Calculated properties

Ba2IrScO6 (Fm-3m, No. 225)
functional: r2SCAN meta-GGA
bulk modulus: 164 GPa